First-principles data

- Cs3TaS2Se2 in Fmm2: MS0 volume 40.2 Å³/atom
- Rh5Ni(110) in P4/mmm, 7.5 Å slab: DFT-r2SCAN work function 5.08 eV
- Sn4GeS4Se in Cm, Sb substituting for Sn (site 1 of 4), 1 in 12: DFT-PBEsol (remark: doubtful) substitution energy 0.91 eV
- MgSnP in P4/nmm, (100) surface, 4.4 Å film: r²SCAN+SOC (remark: doubtful: it includes the strain energy of another functional's geometry) surface energy 0.54 J/m2
- Nb5Ru in C2/m, Ta incorporated on the Nb sublattice (site 1 of 3), substitution level 1/20: optB88-vdW density of states within about 0.4 eV of the Fermi level 0.804 states/eV per atom
- Ta6SbAs8P3 in P1, close pair: DFT-PBEsol (remark: doubtful: the reference from which the result counts may be unsound) interaction energy of the pair (negative for attraction) -0.046 eV
- alpha-B in R-3m, Be substituting for B (6-fold site), 2.08% Be: PBE0 (remark: doubtful) calculated widest gap near the Fermi level 1.283 eV, calculated gap between filled and empty levels 1.283 eV; vs measured: undoped B (phase not stated): band gap = 1.55 eV (298 K)
- Sc2CoAs(110) in Amm2, 7.8 Å slab: DFT-r2SCAN (remark: doubtful: the gap is so narrow that the bands may be crossed or inverted) calculated smallest direct gap 0.110 eV
- CaMg5La4(101) in P4/mmm, 15.4 Å slab: DFT-r2SCAN surface energy 0.87 J/m2
- Al2NP(110) in Pmc2_1, 15.1 Å slab: DFT-HSE06 ionization energy 5.69 eV
- BaCaS2 in P63/mmc, (11-20) surface, 6.2 Å film: HISS calculated band gap 3.02 eV
- B-type scandia, Se incorporated on the O sublattice (site 3 of 5), substitution level 1/27: DFT-PBEsol substitution energy 5.50 eV
- Pt2Ni2Cu3Ru in I4mm: DFT-PBEsol density of states within about 0.4 eV of the Fermi level 1.345 states/eV per atom, spin polarisation near the Fermi level -12.36 %, shear modulus (Hill average) 86.99 GPa, Young's modulus (Hill average) 231.3 GPa, highest zone-centre vibration of the computed cell 261.7 cm⁻¹, largest spin moment on one atom 0.295 μB
- Li2TeO4 in P4122: DFT (LDA) (remark: doubtful: it includes the strain energy of another functional's geometry) formation energy -1.87 eV/atom
- CaLa2O2 in I4/mmm, (101) surface, 12.0 Å film: DFT-HSE06 work function 2.03 eV
- wurtzite cadmium(II) oxide: HSEsol calculated smallest direct gap 1.004 eV; vs measured: CdO (rock salt, Fm-3m): smallest direct gap = 2.3 eV
- Zr2CoSi in Pmc2_1: optB88-vdW (remark: doubtful: it includes the strain energy of another functional's geometry) formation energy -0.65 eV/atom
- Ca4SnP(101) in P4/mmm, 12.3 Å slab: DFT-HSE06 (remark: doubtful: it includes the strain energy of another functional's geometry) surface energy 0.50 J/m2
- Rb4NiO4 in C2/m: DFT-PBEsol bulk modulus 29 GPa
- CaZrO3 (calcium zirconium oxide) in R-3: HSE12s calculated smallest direct gap 6.913 eV
- CaCuBN in P4/nmm, Na incorporated on the Ca sublattice, substitution level 1/8: DFT-HSE06 density of states within about 0.4 eV of the Fermi level 0.239 states/eV per atom
- Hg2SeTe in Pmn21: SevenNet-0 (machine-learned potential) volume 33.9 Å³/atom
- Ag2HgBr4 in I-42m, neutral Br-on-Hg antisite, 35-atom cell: DFT-r2SCAN net spin moment of the cell 1 μB, largest spin moment on one atom 0.092 μB
- Fe5Co3B8 in Pm, neutral Co vacancy (site 2 of 3), 32-atom cell, chemical potentials of the pure elements: DFT-r2SCAN formation energy 1.50 eV
- bcc vanadium: r²SCAN+D3(BJ) density of states within about 0.4 eV of the Fermi level 1.576 states/eV per atom
- Y2CN2O2 in P-3m1, (11-20) surface, 5.5 Å film: MVS calculated smallest direct gap 3.575 eV
- Al16P10SiAs5 in Cc, far configuration: DFT-HSE06 calculated widest gap near the Fermi level 2.014 eV, calculated gap between filled and empty levels 0.000 eV
- WC-type ZrSe: DFT-PBEsol bulk modulus 131 GPa
- HfRuGa5 in P4/mmm, neutral interstitial C atom, supercell of 28 atoms: mBEEF density of states within about 0.4 eV of the Fermi level 0.346 states/eV per atom
- CaZnIn5 in P4/mmm, Hf incorporated on the Ca sublattice, substitution level 1/4: DFT-PBEsol substitution energy 1.46 eV
- Bi2Si3O9 in P6_3/m, Ge incorporated on the O sublattice (next to 2 Si), substitution level 1/18: DFT-HSE06 (remark: doubtful: the cell isn't fully relaxed) substitution energy 8.19 eV
- K4NaLiB2P4 in Cm: SOGGA formation energy -0.31 eV/atom